First-principles data

Crystal & Case & Functional & Bader charge on Li [e] & Δz of the Li atom (positive outward) [Å] & Smallest bond length linking the lithium atom to the surface [Å] & Number of bonds anchoring the lithium atom to the surface that remain \\
\hline
LiF(100) surface & top Li atom (originally bonded to 5 F) carrying 1 Cl (the surface has 1 F fewer), 1.18 nm² supercell & r2SCAN+rVV10 & 0.91 & 0.09 & 1.88 & 4 \\